Relaxed structures from a DFT study of these cases:
- an antiparallel bilayer of CdI2-type PbCl2 in AbC AcB stacking; sites lettered from the bottom, anions in capitals
- an antiparallel bilayer of CdI2-type PbCl2 midway between AbC AcB and AbC BaC stacking; sites lettered from the bottom, anions in capitals
- an antiparallel bilayer of CdI2-type PbCl2 in AbC CbA stacking; sites lettered from the bottom, anions in capitals
- an antiparallel bilayer of CdI2-type PbCl2 sliding from AbC AcB to AbC BaC stacking; sites lettered from the bottom, anions in capitals
- an antiparallel bilayer of CdI2-type PbCl2 with its upper layer shifted 1/6 of the cell's long diagonal from AbC CbA stacking; sites lettered from the bottom, anions in capitals
- an antiparallel bilayer of CdI2-type PbCl2 with its upper layer shifted 5/12 of the cell's long diagonal from AbC CbA stacking; sites lettered from the bottom, anions in capitals

They can include metastable forms, forms that only their symmetry keeps from distorting, and reference structures, such as a clean host or a free molecule. Many lattices were held, and may come from another functional.

A free-standing sheet (4 Cl and 2 Pb atoms), relaxed in r2SCAN+rVV10:
6
Lattice="3.7253 -2.1508 0 3.7253 2.1508 0 0 0 24" pbc="T T F"
Cl 0 0 7.127
Pb 2.484 0 8.641
Cl 4.967 0 10.155
Cl 4.967 0 13.845
Pb 2.484 0 15.359
Cl 0 0 16.873

A free-standing sheet (4 Cl and 2 Pb atoms), relaxed in r2SCAN+rVV10 with the layers' lateral shift held:
6
Lattice="3.7253 -2.1508 0 3.7253 2.1508 0 0 0 24" pbc="T T F"
Cl 0.002 0 7.302
Pb 2.494 0 8.817
Cl 4.955 0 10.329
Cl 6.219 0 13.672
Pb 3.718 0 15.183
Cl 1.239 0 16.698

A free-standing sheet (4 Cl and 2 Pb atoms), relaxed in r2SCAN+rVV10:
6
Lattice="3.7253 -2.1508 0 3.7253 2.1508 0 0 0 24" pbc="T T F"
Cl 0 0 7.645
Pb 2.484 0 9.159
Cl 4.967 0 10.665
Cl 0 0 13.339
Pb 4.967 0 14.839
Cl 2.484 0 16.353

A free-standing sheet (4 Cl and 2 Pb atoms), relaxed in r2SCAN+rVV10 with the layers' lateral shift held:
6
Lattice="3.7253 -2.1508 0 3.7253 2.1508 0 0 0 24" pbc="T T F"
Cl -0.001 0 7.573
Pb 2.472 0 9.088
Cl 4.979 0 10.595
Cl 0.616 0 13.407
Pb 5.589 0 14.911
Cl 3.108 0 16.425

A free-standing sheet (4 Cl and 2 Pb atoms), relaxed in r2SCAN+rVV10 with the layers' lateral shift held:
6
Lattice="3.7253 -2.1508 0 3.7253 2.1508 0 0 0 24" pbc="T T F"
Cl 0.002 0 7.521
Pb 2.477 0 9.035
Cl 4.971 0 10.543
Cl 1.246 0 13.457
Pb 6.203 0 14.965
Cl 3.727 0 16.479

A free-standing sheet (4 Cl and 2 Pb atoms), relaxed in rev-vdW-DF2:
6
Lattice="3.7303 -2.1537 0 3.7303 2.1537 0 0 0 24" pbc="T T F"
Cl 0 0 7.109
Pb 2.487 0 8.641
Cl 4.974 0 10.173
Cl 4.974 0 13.827
Pb 2.487 0 15.359
Cl 0 0 16.891

A free-standing sheet (4 Cl and 2 Pb atoms), relaxed in rev-vdW-DF2 with the layers' lateral shift held:
6
Lattice="3.7303 -2.1537 0 3.7303 2.1537 0 0 0 24" pbc="T T F"
Cl 0.003 0 7.277
Pb 2.497 0 8.809
Cl 4.961 0 10.339
Cl 6.228 0 13.661
Pb 3.723 0 15.191
Cl 1.24 0 16.723

A free-standing sheet (4 Cl and 2 Pb atoms), relaxed in rev-vdW-DF2:
6
Lattice="3.7303 -2.1537 0 3.7303 2.1537 0 0 0 24" pbc="T T F"
Cl 0 0 7.603
Pb 2.487 0 9.134
Cl 4.974 0 10.658
Cl 0 0 13.344
Pb 4.974 0 14.865
Cl 2.487 0 16.396

A free-standing sheet (4 Cl and 2 Pb atoms), relaxed in rev-vdW-DF2 with the layers' lateral shift held:
6
Lattice="3.7303 -2.1537 0 3.7303 2.1537 0 0 0 24" pbc="T T F"
Cl 7.46 0 7.533
Pb 2.477 0 9.065
Cl 4.985 0 10.591
Cl 0.616 0 13.41
Pb 5.597 0 14.935
Cl 3.112 0 16.467

A free-standing sheet (4 Cl and 2 Pb atoms), relaxed in rev-vdW-DF2 with the layers' lateral shift held:
6
Lattice="3.7303 -2.1537 0 3.7303 2.1537 0 0 0 24" pbc="T T F"
Cl 0.001 0 7.489
Pb 2.482 0 9.021
Cl 4.977 0 10.546
Cl 1.247 0 13.454
Pb 6.213 0 14.979
Cl 3.732 0 16.511

A free-standing sheet (4 Cl and 2 Pb atoms), relaxed in optB86b-vdW:
6
Lattice="3.7118 -2.143 0 3.7118 2.143 0 0 0 24" pbc="T T F"
Cl 0 0 7.106
Pb 2.475 0 8.648
Cl 4.949 0 10.189
Cl 4.949 0 13.811
Pb 2.475 0 15.352
Cl 0 0 16.894

A free-standing sheet (4 Cl and 2 Pb atoms), relaxed in optB86b-vdW with the layers' lateral shift held:
6
Lattice="3.7118 -2.143 0 3.7118 2.143 0 0 0 24" pbc="T T F"
Cl 0.004 0 7.27
Pb 2.485 0 8.812
Cl 4.935 0 10.352
Cl 6.199 0 13.649
Pb 3.703 0 15.188
Cl 1.233 0 16.729

A free-standing sheet (4 Cl and 2 Pb atoms), relaxed in optB86b-vdW:
6
Lattice="3.7118 -2.143 0 3.7118 2.143 0 0 0 24" pbc="T T F"
Cl 0 0 7.585
Pb 2.475 0 9.126
Cl 4.949 0 10.659
Cl 0 0 13.342
Pb 4.949 0 14.873
Cl 2.475 0 16.414

A free-standing sheet (4 Cl and 2 Pb atoms), relaxed in optB86b-vdW with the layers' lateral shift held:
6
Lattice="3.7118 -2.143 0 3.7118 2.143 0 0 0 24" pbc="T T F"
Cl 7.422 0 7.519
Pb 2.465 0 9.061
Cl 4.96 0 10.596
Cl 0.613 0 13.405
Pb 5.57 0 14.939
Cl 3.097 0 16.48

A free-standing sheet (4 Cl and 2 Pb atoms), relaxed in optB86b-vdW with the layers' lateral shift held:
6
Lattice="3.7118 -2.143 0 3.7118 2.143 0 0 0 24" pbc="T T F"
Cl 0.001 0 7.476
Pb 2.47 0 9.017
Cl 4.952 0 10.551
Cl 1.241 0 13.449
Pb 6.182 0 14.983
Cl 3.713 0 16.524

A free-standing sheet (4 Cl and 2 Pb atoms), relaxed in LDA:
6
Lattice="3.6554 -2.1104 0 3.6554 2.1104 0 0 0 24" pbc="T T F"
Cl 0 0 7.24
Pb 2.437 0 8.74
Cl 4.874 0 10.243
Cl 4.874 0 13.757
Pb 2.437 0 15.26
Cl 0 0 16.76

A free-standing sheet (4 Cl and 2 Pb atoms), relaxed in LDA with the layers' lateral shift held:
6
Lattice="3.6554 -2.1104 0 3.6554 2.1104 0 0 0 24" pbc="T T F"
Cl 0.001 0 7.4
Pb 2.444 0 8.9
Cl 4.866 0 10.402
Cl 6.099 0 13.598
Pb 3.651 0 15.1
Cl 1.216 0 16.6

A free-standing sheet (4 Cl and 2 Pb atoms), relaxed in LDA:
6
Lattice="3.6554 -2.1104 0 3.6554 2.1104 0 0 0 24" pbc="T T F"
Cl 0 0 7.753
Pb 2.437 0 9.254
Cl 4.874 0 10.753
Cl 0 0 13.251
Pb 4.874 0 14.744
Cl 2.437 0 16.244

A free-standing sheet (4 Cl and 2 Pb atoms), relaxed in LDA with the layers' lateral shift held:
6
Lattice="3.6554 -2.1104 0 3.6554 2.1104 0 0 0 24" pbc="T T F"
Cl -0.001 0 7.677
Pb 2.427 0 9.178
Cl 4.884 0 10.678
Cl 0.605 0 13.325
Pb 5.484 0 14.821
Cl 3.049 0 16.321

A free-standing sheet (4 Cl and 2 Pb atoms), relaxed in LDA with the layers' lateral shift held:
6
Lattice="3.6554 -2.1104 0 3.6554 2.1104 0 0 0 24" pbc="T T F"
Cl 0.002 0 7.625
Pb 2.432 0 9.126
Cl 4.877 0 10.625
Cl 1.222 0 13.375
Pb 6.087 0 14.874
Cl 3.657 0 16.375

A free-standing sheet (4 Cl and 2 Pb atoms), relaxed in r2SCAN+rVV10 with the layers' lateral shift held:
6
Lattice="3.7253 -2.1508 0 3.7253 2.1508 0 0 0 24" pbc="T T F"
Cl 3.727 2.146 7.414
Pb 2.478 -0.009 8.928
Cl 4.97 0.014 10.438
Cl 1.245 0.524 13.562
Pb 6.204 0.547 15.072
Cl 3.727 0.542 16.586
